* FeVSe4 (space group P2_1/m): r2SCAN+rVV10 net spin moment 0.00 μ_B/atom
* Nd3S2Cl5 (space group P2_1/c): DFT-HSE06 (remark: 4f levels left out) computed minimum vertical gap between the valence and conduction bands 4.19 eV
* SrMgZn11 (space group C2/m): DFT-r2SCAN average volume of strontium atoms by Bader partitioning 18.4 Å^3, average volume of magnesium atoms by Bader partitioning 6.0 Å^3, average volume of zinc atoms by Bader partitioning 17.3 Å^3
* TiRhIrAl (space group F-43m): DFT-r2SCAN N(E_F) including spin-orbit coupling 0.52 per eV per atom, cohesive energy including spin-orbit coupling 6.02 eV per atom
* SnTaTe2 (space group P-6m2): r2SCAN+rVV10 ρλ product along the least favorable axis 60.1 ×10⁻¹⁶ Ω m²
* Sr2NiPt2 (space group Immm): DFT-r2SCAN ε_1 at 633 nm 0.19, imaginary permittivity ε″ at 633 nm 14
* FrGa(SO4)2 (space group P-3): DFT-r2SCAN electron effective mass 0.55 m0
* C6H6CdN10O2S (space group P-1): r2SCAN+rVV10 B_0 16 GPa
* HfGeVO6 (space group P42nm): r2SCAN+U m_e* in the ab plane 8.9 m0
* CaYb(CN2)Br2 (space group Cm): DFT-r2SCAN net spin moment 0.00 μ_B/atom
* Ag2Sb2S5 (space group P-1), Mössbauer signal from 121Sb nuclei: DFT-r2SCAN isomer shift (IS) at the Sb site relative to InSb -6.14 mm/s, signed quadrupole coupling constant (QCC) of Sb 7.96 mm/s, EFG tensor eigenvalue V_zz for Sb -18.2 ×10²¹ V/m², (V_xx − V_yy)/V_zz at the Sb site 0.20
* La3Cu3As4 (space group I-43d): DFT-r2SCAN atomic volume 21.0 Å³ per atom
* Ba6BiTe2I3 (space group C2/m): r2SCAN+rVV10 5d-projected local density of states at the Fermi level per eV per barium atom 0.67, 6s-projected local density of states at the Fermi level per eV per bismuth atom 0.001, 6p-projected local density of states at the Fermi level per eV per bismuth atom 0.063, 5s-projected local density of states at the Fermi level per eV per tellurium atom 0.001, 5p-projected local density of states at the Fermi level per eV per tellurium atom 0.033, 5p-projected local density of states at the Fermi level per eV per iodine atom 0.031
* Ag2Se2O7 (space group P-1): DFT-r2SCAN m*_h (24° off [10−1]) 4.4 m0, m*_h (4° off [111]) 5.8 m0, m*_h (20° off [1−10]) 23 m0
* silver gallate (space group R3m): DFT-r2SCAN average Ag Bader charge 0.56 e, average Ga Bader charge 1.97 e, average O Bader charge -1.27 e
* LaTiF6 (space group Immm): r2SCAN+U effective density of states at the valence band edge at 300 K 6.8e+20 cm⁻³